{"compound": "rhombohedral HfN5V2Zr2", "space_group": "R-3m, No. 166", "system": "neutral Hf antisite on the Zr site, 40-atom simulation cell", "method": "PBEsol", "remark": "doubtful", "density of states within about 0.4 eV of the Fermi energy [states/eV per atom]": 0.440, "spin polarization around the Fermi energy [%]": 6.41, "total magnetic moment per cell [μ_B]": 0.521, "largest local spin magnetic moment μ_spin [μ_B]": 0.979}
{"compound": "tetragonal NbTa4W11", "space_group": "P-4m2, No. 115", "system": "Hf substitutional on W (site 2 of 7), Hf doping level: 9.09%", "method": "r2SCAN+SOC", "density of states within about 0.4 eV of the Fermi energy [states/eV per atom]": 0.614}
{"compound": "tetragonal Mg2Pt9Y", "space_group": "P4/mmm, No. 123", "system": "Ag substitutional on Mg, sublattice concentration 1/4", "method": "r2SCAN", "density of states within about 0.4 eV of the Fermi energy [states/eV per atom]": 0.769}
{"compound": "Rh2CoAl3", "space_group": "P4/mmm", "method": "HSE06", "density of states within about 0.4 eV of the Fermi energy [states/eV per atom]": 0.195, "spin polarization around the Fermi energy [%]": 37.09, "largest local spin magnetic moment μ_spin [μ_B]": 1.215}
{"compound": "tetragonal Ag12Ga3Sn", "space_group": "P4/mmm, No. 123", "method": "r2SCAN+SOC", "remark": "doubtful", "density of states within about 0.4 eV of the Fermi energy [states/eV per atom]": 0.333}
{"compound": "CuZnRhO4", "space_group": "Imma", "system": "neutral Zn-on-Rh antisite, 28-atom cell", "method": "PBEsol", "density of states within about 0.4 eV of the Fermi energy [states/eV per atom]": 0.662}
{"compound": "C54 titanium disilicide", "method": "r2SCAN-L", "density of states within about 0.4 eV of the Fermi energy [states/eV per atom]": 0.369}
{"compound": "Ti6GaSn2", "space_group": "P31m", "system": "neutral Ga-on-Sn antisite, 27-atom cell", "method": "HSE12s", "density of states within about 0.4 eV of the Fermi energy [states/eV per atom]": 0.682}
{"compound": "hexagonal CoFe11", "space_group": "P-6m2, No. 187", "system": "Al substitutional on Fe (site 6 of 6), Al doping level: 9.09%", "method": "PBEsol", "density of states within about 0.4 eV of the Fermi energy [states/eV per atom]": 1.256, "spin polarization around the Fermi energy [%]": 0.38, "total magnetic moment per cell [μ_B]": 0.637, "largest local spin magnetic moment μ_spin [μ_B]": 0.546}
{"compound": "trigonal AgAlY", "space_group": "P3m1, No. 156", "system": "Mg substitutional on Ag, sublattice concentration 1/18", "method": "r2SCAN", "density of states within about 0.4 eV of the Fermi energy [states/eV per atom]": 0.513}
{"compound": "tetragonal Se4Ti5", "space_group": "I4/m, No. 87", "system": "Si substitutional on Ti (12-fold site), sublattice concentration 1/15", "method": "HSE06", "density of states within about 0.4 eV of the Fermi energy [states/eV per atom]": 0.445}
{"compound": "tetragonal Al2Cu4ScTi", "space_group": "P4/mmm, No. 123", "system": "neutral Sc monovacancy, 32-atom simulation cell", "method": "LDA (VWN)", "density of states within about 0.4 eV of the Fermi energy [states/eV per atom]": 0.432}
{"compound": "trigonal HfOsP", "space_group": "P31m, No. 157", "system": "As substitutional on P (next to 6 Hf and 3 Os), sublattice concentration 1/9", "method": "PBEsol", "density of states within about 0.4 eV of the Fermi energy [states/eV per atom]": 0.447}
{"compound": "LaMnSiN", "space_group": "P4/nmm", "method": "PBEsol", "density of states within about 0.4 eV of the Fermi energy [states/eV per atom]": 0.464, "spin polarization around the Fermi energy [%]": 24.61, "largest local spin magnetic moment μ_spin [μ_B]": 1.508}
{"compound": "La3Au8Al3", "space_group": "P-1", "system": "neutral Au vacancy (site 1 of 4), 28-atom cell", "method": "HSE06", "density of states within about 0.4 eV of the Fermi energy [states/eV per atom]": 0.439}
{"compound": "A15 trichromium silicide", "system": "Cd substitutional on Cr, sublattice concentration 1/24", "method": "PBEsol", "density of states within about 0.4 eV of the Fermi energy [states/eV per atom]": 0.747}
{"compound": "Ti6IrGe2", "space_group": "P-62m", "system": "neutral O interstitial, 27-atom cell", "method": "PBEsol", "density of states within about 0.4 eV of the Fermi energy [states/eV per atom]": 0.906}
{"compound": "monoclinic AlMg3Zn8", "space_group": "Cm, No. 8", "system": "neutral Al antisite on the Mg site (next to 1 Al, 3 Mg and 12 Zn), 36-atom simulation cell", "method": "r2SCAN+D3(BJ)", "density of states within about 0.4 eV of the Fermi energy [states/eV per atom]": 0.271}
{"compound": "NiAs-type TiSe", "space_group": "P63/mmc", "system": "Ga substituting for Ti, 1 in 18", "method": "rev-vdW-DF2", "density of states within about 0.4 eV of the Fermi energy [states/eV per atom]": 0.784}
{"compound": "trigonal AuBa6Pt2", "space_group": "P-31m, No. 162", "system": "neutral Au antisite on the Pt site, 27-atom simulation cell", "method": "HSE03", "density of states within about 0.4 eV of the Fermi energy [states/eV per atom]": 0.657}
{"compound": "pyrite-type ruthenium dioxide", "system": "P substitutional on O, sublattice concentration 1/32", "method": "HSE06", "density of states within about 0.4 eV of the Fermi energy [states/eV per atom]": 0.312}
{"compound": "orthorhombic HfScZr2", "space_group": "Pnma, No. 62", "system": "Ta substitutional on Zr (site 2 of 2), sublattice concentration 1/16", "method": "r2SCAN+rVV10+SOC", "density of states within about 0.4 eV of the Fermi energy [states/eV per atom]": 0.913}
{"compound": "hexagonal GaMg14Sn", "space_group": "P-6m2, No. 187", "method": "MS-PBEl", "density of states within about 0.4 eV of the Fermi energy [states/eV per atom]": 0.404}
{"compound": "tetragonal Au2ErSn", "space_group": "I4/mmm, No. 139", "method": "r2SCAN", "density of states within about 0.4 eV of the Fermi energy [states/eV per atom]": 0.881, "spin polarization around the Fermi energy [%]": -64.62, "largest local spin magnetic moment μ_spin [μ_B]": 2.783}